- ScGa3O6 (R3): hybrid DFT (HSE06) (remark: doubtful: it includes the strain energy of another functional's geometry) Sc2O3–Ga2O3 mixing energy (R-3c endmembers as reference) 20.74 meV atom⁻¹
- ordered Sc0.6In0.4N (C2/m), (100)-oriented surface, 4.7 Å film: rev-vdW-DF2 (remark: doubtful: it includes the strain energy of another functional's geometry) surface energy per unit area 3.09 J/m^2
- ordered Cd0.5Zn0.5Se (R3m), (11-20)-oriented surface, 6.2 Å film: DFT (r2SCAN) VBM depth below vacuum 5.91 eV
- Co (Fm-3m), (111)-oriented surface, 6.1 Å film: revPBE (remark: doubtful: it includes the strain energy of another functional's geometry) surface energy per unit area 1.96 J/m^2; vs expt.: Co (Fm-3m): mean surface energy 2.282 J/m² (high temperature, near melting point)
- YSc2AlN4 (C2/m): DFT (PBE) hole effective mass (harmonic mean over directions) 0.406 m0, Hill shear modulus 124.1 GPa, Hill Young's modulus EH 304.2 GPa, νH 0.226, vL (polycrystal) 8.681 km/s
- MoPt2 (Immm): DFT (PBEsol) formation energy per atom -0.40 eV per atom
- A-type Sc2O3, (0001)-oriented surface, 5.5 Å film: DFT (PBEsol) calculated band gap Eg 3.96 eV; vs expt.: bulk Sc2O3 (bixbyite, Ia-3): band gap 6.3 eV
- Zn2InAl3O8 (Cm), neutral O vacancy (site 2 of 8), 28-atom cell, from the pure elements: MACE-MPA-0 (machine-learned potential) formation energy 5.39 eV